Calculated properties

Compound	Symmetry	Case	Theory	Remark	Result	observed
CsSbF4	C2	on the lattice of CsAsF4	SCAN+rVV10	-	effective mass of electrons 1.20 mₑ	-
ZrTiMn2Co2	C2221	-	MACE-MPA-0 (machine-learned potential)	-	atomic volume 13.3 Å^3/atom	-
tetragonal MnPt3	No. 123	biaxially strained by +1.6% in the (001) plane	GGA-PBEsol	doubtful	elastic strain energy 7.163 meV per atom	-
monoclinic SnGe5SeTe5	No. 8	-	r²SCAN	-	a 23.27 angstrom; lattice constant b 4.197 angstrom; unit-cell edge length c 7.269 angstrom; crystallographic density D_x 5.891 g/cm3; nearest-neighbor distance averaged over all atoms 2.776 angstrom; angle between the a and c axes of the conventional cell 107.8 deg	-
Zn5Cu	P4/mmm	on the lattice of Ag5Cu	TM	doubtful: the cell isn't fully relaxed	density of states N(E) averaged over approximately E_F ± 0.2 eV 0.359 states/eV per atom	-
rhombohedral ZrNb3Ru	No. 160	-	GGA-PBEsol	-	atomic volume 17.1 Å^3/atom	-
TaNb4Ru5	P2/m	at 5 GPa	r²SCAN	-	largest Ta–ligand distance in the first coordination shell 2.649 angstrom; relative volume variation -1.907 %	-
orthorhombic LuVBiO	No. 51	-	r2SCAN+D3(BJ)	-	max. atomic spin moment m_s 2.162 μB	-
orthorhombic AlIn2N3	No. 36	-	GGA-PBEsol	doubtful	static relative permittivity 12.0	-
MgGa2O4	Cmce	-	LAK	doubtful	hole effective mass m_h* harmonically averaged over directions 1.879 mₑ	-
monoclinic CaCd2S3	No. 12	-	HSE06	-	aggregate shear-wave velocity V_S 2.675 km/s; θ_D from the mean sound velocity 321.2 K	-
monoclinic Ga2PAs	No. 8	biaxially strained by +1% in the (010) plane	r²SCAN	-	computed direct gap E_g,dir 1.397 eV	GaP0.5As0.5 (alloy, F-43m): smallest direct gap 2.04 eV (polycrystal, 1e+17 carriers per cm³, 300 K, electroreflectance)